DFT results

amorphous mixed oxide of indium, gallium and zinc in the atomic proportions 1:3:2, O atom (bonded to 2 Ga and 1 Zn at 1.83 to 2.06 Å), defect-free, quenched sample 4 by LAK on r2SCAN geometries (remark: such values missed their lab check; a learned potential made the glass) → ¹⁷O C_Q 4.97 MHz